orthorhombic Ti2Ta3V3 (space group Immm, No. 71) by SevenNet-0 (machine-learned potential) -> lowest optical phonon at the zone centre (negative if imaginary) 54.87 cm⁻¹
β-magnesium silicide, +0.8% uniaxial strain along [111] by PET-MAD-S 1.6 (machine-learned potential) -> lowest optical phonon at the zone centre (negative if imaginary) 266.9 cm⁻¹
cubic LaMg5 (space group F-43m, No. 216) by HSE06 -> lowest optical phonon at the zone centre (negative if imaginary) 119.1 cm⁻¹
Ta3W2Nb3 (space group Imm2) by PET-OMat-S (machine-learned potential) -> lowest optical phonon at the zone centre (negative if imaginary) 70.11 cm⁻¹
tetragonal SrBaAs (space group I4/mmm, No. 139) by PET-OMat-S (machine-learned potential) -> lowest optical phonon at the zone centre (negative if imaginary) 20.26 cm⁻¹
orthorhombic Ti6Nb3FeIr2 (space group Cmmm, No. 65) by PET-OMat-S (machine-learned potential) -> lowest optical phonon at the zone centre (negative if imaginary) 99.47 cm⁻¹
monoclinic SrZrTi2O7 (space group C2, No. 5) by rigid-ion Morse (force field) -> lowest optical phonon at the zone centre (negative if imaginary) 25.10 cm⁻¹
cubic TaIrCuIn (space group F-43m, No. 216) by PET-OMat-S (machine-learned potential) -> lowest optical phonon at the zone centre (negative if imaginary) 95.03 cm⁻¹
orthorhombic AuZn5 (space group Cmmm, No. 65) by MACE-MPA-0 (machine-learned potential) -> lowest optical phonon at the zone centre (negative if imaginary) 56.43 cm⁻¹
tetragonal ordered MgSn0.5Ge0.5P2 (space group I-4, No. 82) by GGA-PBEsol -> lowest optical phonon at the zone centre (negative if imaginary) 89.00 cm⁻¹, mean electronic relative permittivity 9.556, long-wavelength refractive index (mean over directions) 3.091
monoclinic C7H10O5 (space group P2_1, No. 4), at 1 GPa by rVV10 -> lowest optical phonon at the zone centre (negative if imaginary) 57.21 cm⁻¹
WAu4 (space group R-3m) by GGA-PBEsol -> lowest optical phonon at the zone centre (negative if imaginary) 31.48 cm⁻¹